Relaxed structures from a DFT study of a recoiling S atom in MoS2; 2H polytype, bonded to 3 Mo, 150-atom cell at 0 K, at r2SCAN+rVV10's lattice, 38° from pointing at a bonded neighbour, on a line that passes 0.9 Å from the S atom 3.0 Å ahead

They can include metastable forms, forms that only their symmetry keeps from distorting, and reference structures, such as a clean host or a free molecule. Many lattices were held, and may come from another functional. Learned potentials proposed many of the starting structures, and made any amorphous part.

A supercell after a recoil (50 Mo and 100 S atoms), relaxed in r2SCAN:
150
Lattice="6.3464 5.4961 -12.4355 1.5866 8.2442 12.4355 15.8659 0 0" pbc="T T T"
S 7.848 6.361 -10.917
S 10.981 6.365 -10.924
S 14.147 6.369 -10.889
S 20.518 6.385 -10.844
S 17.372 6.393 -10.634
Mo 10.978 4.539 -9.351
Mo 9.419 7.298 -9.366
Mo 12.533 7.293 -9.365
Mo 22.171 7.309 -9.368
Mo 7.831 4.549 -9.329
Mo 14.124 4.518 -9.345
Mo 20.526 4.566 -9.269
Mo 15.633 7.269 -9.253
Mo 17.265 4.45 -9.25
Mo 19.065 7.373 -9.203
S 15.647 3.476 -7.776
S 9.413 3.634 -7.775
S 12.548 3.608 -7.794
S 7.864 6.394 -7.795
S 10.965 6.376 -7.801
S 13.982 6.357 -7.776
S 20.709 6.41 -7.757
S 6.264 3.637 -7.743
S 18.924 3.633 -7.725
S 16.577 5.933 -7.462
S 18.193 6.894 -6.94
S 11.05 4.586 -4.643
S 14.246 4.59 -4.636
S 17.444 4.604 -4.594
S 4.767 4.677 -4.55
S 7.842 4.655 -4.586
S 9.383 7.328 -4.597
S 12.64 7.327 -4.633
S 15.859 7.338 -4.587
S 7.836 9.994 -4.587
S 17.46 10.048 -4.564
S 11.034 10.057 -4.624
S 14.249 10.067 -4.618
S 20.621 10.002 -4.544
S 19.159 7.361 -4.435
Mo 9.472 3.676 -3.078
Mo 12.648 3.666 -3.095
Mo 15.83 3.669 -3.078
Mo 11.046 6.409 -3.082
Mo 14.238 6.413 -3.073
Mo 12.641 9.155 -3.08
Mo 3.147 3.68 -3.046
Mo 6.313 3.695 -3.026
Mo 7.847 6.441 -2.989
Mo 17.446 6.42 -3.02
Mo 6.314 9.107 -2.968
Mo 9.449 9.142 -3.048
Mo 15.832 9.16 -3.044
Mo 4.792 6.433 -2.909
Mo 19.043 9.168 -2.949
S 3.127 1.823 -1.525
S 6.306 1.824 -1.516
S 9.483 1.837 -1.53
S 12.65 1.836 -1.541
S 15.823 1.831 -1.538
S 7.918 4.592 -1.48
S 11.066 4.578 -1.538
S 14.23 4.575 -1.533
S 17.409 4.569 -1.503
S 9.478 7.309 -1.488
S 12.638 7.322 -1.532
S 15.815 7.322 -1.499
S 7.887 10.087 -1.48
S 11.058 10.077 -1.528
S 14.219 10.079 -1.52
S 17.395 10.095 -1.469
S 4.721 4.567 -1.439
S 6.345 7.337 -1.391
S 19.016 7.312 -1.4
S 20.636 10.106 -1.435
S 3.096 3.644 1.525
S 15.793 3.647 1.508
S 6.265 3.654 1.55
S 14.173 6.405 1.521
S 17.377 6.395 1.527
S 12.562 9.116 1.546
S 15.742 9.116 1.514
S 10.979 11.857 1.547
S 14.145 11.859 1.53
S 17.329 11.858 1.549
S 9.428 3.603 1.608
S 12.596 3.628 1.59
S 4.686 6.395 1.559
S 7.844 6.379 1.587
S 10.994 6.357 1.585
S 6.253 9.14 1.59
S 9.405 9.121 1.58
S 18.97 9.135 1.553
S 7.804 11.878 1.59
S 20.506 11.9 1.614
Mo 7.84 4.548 3.137
Mo 4.667 4.556 3.097
Mo 14.223 4.595 3.069
Mo 17.375 4.561 3.07
Mo 6.254 7.3 3.133
Mo 9.42 7.295 3.139
Mo 12.593 7.296 3.106
Mo 15.769 7.298 3.072
Mo 18.951 7.299 3.099
Mo 7.833 10.046 3.143
Mo 10.996 10.039 3.116
Mo 14.157 10.028 3.084
Mo 17.321 9.997 3.071
Mo 20.53 10.052 3.141
Mo 11.02 4.543 3.161
S 3.076 3.634 4.633
S 15.811 3.654 4.623
S 14.209 6.404 4.642
S 17.358 6.381 4.634
S 15.743 9.1 4.634
S 6.225 3.624 4.654
S 9.412 3.62 4.705
S 12.709 3.783 4.674
S 4.656 6.376 4.665
S 7.833 6.379 4.691
S 11.017 6.392 4.688
S 6.248 9.127 4.694
S 9.426 9.13 4.69
S 12.592 9.123 4.659
S 18.922 9.115 4.655
S 3.119 7.315 7.795
S 6.303 7.329 7.802
S 9.487 7.321 7.816
S 12.656 7.303 7.819
S 15.816 7.311 7.804
S 4.728 10.101 7.81
S 7.891 10.113 7.826
S 11.054 10.085 7.8
S 14.234 10.073 7.789
S 17.415 10.082 7.796
Mo 4.708 6.407 9.348
Mo 3.132 9.159 9.347
Mo 12.65 9.16 9.35
Mo 15.824 9.16 9.344
Mo 1.534 6.399 9.359
Mo 7.888 6.411 9.359
Mo 11.07 6.411 9.384
Mo 14.251 6.408 9.386
Mo 6.304 9.165 9.357
Mo 9.478 9.165 9.36
S 3.125 7.328 10.899
S 6.293 7.326 10.902
S 9.467 7.335 10.915
S 12.656 7.346 10.924
S 15.835 7.344 10.912

A supercell after a recoil (50 Mo and 100 S atoms), relaxed in r2SCAN:
150
Lattice="6.3464 5.4961 -12.4355 1.5866 8.2442 12.4355 15.8659 0 0" pbc="T T T"
S 17.366 6.382 -11.092
S 14.108 6.363 -11.003
S 20.635 6.36 -11.017
S 7.886 6.374 -10.89
S 10.997 6.377 -10.881
Mo 15.722 7.338 -9.556
Mo 19.025 7.342 -9.577
Mo 17.372 4.483 -9.548
Mo 14.198 4.555 -9.405
Mo 20.544 4.555 -9.413
Mo 12.603 7.295 -9.366
Mo 22.14 7.296 -9.384
Mo 7.853 4.555 -9.321
Mo 11.022 4.555 -9.317
Mo 9.437 7.301 -9.314
S 17.384 6.395 -8.241
S 15.826 3.681 -7.88
S 18.92 3.681 -7.882
S 14.255 6.404 -7.886
S 20.491 6.411 -7.901
S 9.436 3.647 -7.753
S 6.227 3.665 -7.795
S 12.648 3.66 -7.792
S 7.824 6.395 -7.779
S 11.043 6.392 -7.772
S 17.461 6.473 -6.377
S 7.794 4.626 -4.604
S 11.026 4.562 -4.632
S 14.22 4.568 -4.572
S 9.359 7.297 -4.599
S 12.617 7.293 -4.585
S 7.804 9.962 -4.6
S 11.013 10.021 -4.606
S 14.213 10.023 -4.577
S 20.566 9.954 -4.563
S 17.379 4.518 -4.475
S 4.697 4.632 -4.539
S 15.753 7.316 -4.458
S 17.393 9.995 -4.544
S 19.082 7.311 -4.427
Mo 9.427 3.649 -3.093
Mo 12.604 3.632 -3.068
Mo 11.002 6.381 -3.063
Mo 3.108 3.629 -2.984
Mo 15.777 3.617 -2.995
Mo 6.269 3.665 -3.034
Mo 7.803 6.413 -3.006
Mo 14.175 6.378 -2.978
Mo 6.271 9.07 -2.99
Mo 9.409 9.111 -3.05
Mo 12.601 9.125 -3.039
Mo 15.781 9.138 -2.97
Mo 4.737 6.399 -2.911
Mo 17.384 6.375 -2.942
Mo 18.997 9.125 -2.948
S 9.436 1.809 -1.553
S 3.097 1.765 -1.489
S 6.273 1.798 -1.524
S 12.6 1.787 -1.539
S 15.776 1.759 -1.499
S 11.004 4.542 -1.532
S 14.166 4.522 -1.466
S 7.871 4.567 -1.5
S 9.418 7.28 -1.489
S 12.563 7.299 -1.475
S 7.837 10.049 -1.493
S 11.003 10.05 -1.509
S 14.168 10.07 -1.472
S 20.6 10.066 -1.454
S 4.699 4.542 -1.422
S 17.371 4.517 -1.423
S 6.303 7.306 -1.409
S 15.766 7.298 -1.411
S 18.989 7.285 -1.378
S 17.378 10.076 -1.448
S 9.41 3.723 1.43
S 12.634 3.73 1.419
S 17.31 11.818 1.439
S 20.604 11.816 1.438
S 6.238 3.65 1.542
S 15.813 3.654 1.528
S 11.02 6.431 1.54
S 14.203 6.421 1.549
S 18.958 9.106 1.548
S 7.891 11.858 1.54
S 14.159 11.861 1.544
S 3.093 3.639 1.574
S 4.676 6.385 1.581
S 7.842 6.415 1.556
S 17.373 6.388 1.577
S 6.287 9.114 1.561
S 9.446 9.14 1.577
S 12.602 9.141 1.576
S 15.763 9.117 1.558
S 11.026 11.872 1.575
Mo 11.024 4.552 3.022
Mo 4.676 4.553 3.124
Mo 7.852 4.562 3.067
Mo 14.197 4.564 3.054
Mo 17.371 4.553 3.117
Mo 6.264 7.301 3.127
Mo 9.435 7.303 3.118
Mo 12.61 7.303 3.115
Mo 15.783 7.302 3.122
Mo 18.957 7.301 3.127
Mo 7.853 10.05 3.12
Mo 14.195 10.05 3.119
Mo 17.362 10.048 3.074
Mo 20.554 10.047 3.074
Mo 11.024 10.051 3.139
S 9.453 3.58 4.546
S 12.605 3.579 4.534
S 6.289 3.623 4.641
S 15.758 3.619 4.629
S 11.025 6.339 4.64
S 18.958 9.161 4.646
S 3.087 3.634 4.679
S 4.679 6.383 4.684
S 7.857 6.363 4.664
S 14.191 6.359 4.656
S 17.366 6.382 4.68
S 6.253 9.149 4.666
S 9.432 9.129 4.684
S 12.617 9.127 4.682
S 15.798 9.147 4.663
S 3.09 7.291 7.805
S 6.267 7.295 7.813
S 9.441 7.279 7.814
S 12.611 7.266 7.805
S 15.782 7.282 7.798
S 4.683 10.077 7.838
S 7.842 10.08 7.819
S 11.014 10.055 7.785
S 14.202 10.051 7.797
S 17.377 10.064 7.83
Mo 9.435 9.134 9.346
Mo 12.608 9.126 9.337
Mo 1.498 6.363 9.352
Mo 4.672 6.375 9.36
Mo 7.848 6.381 9.377
Mo 11.029 6.375 9.382
Mo 14.21 6.365 9.366
Mo 3.093 9.123 9.371
Mo 6.264 9.132 9.367
Mo 15.784 9.12 9.353
S 3.082 7.282 10.908
S 6.255 7.299 10.915
S 9.436 7.314 10.912
S 12.623 7.307 10.905
S 15.789 7.292 10.9
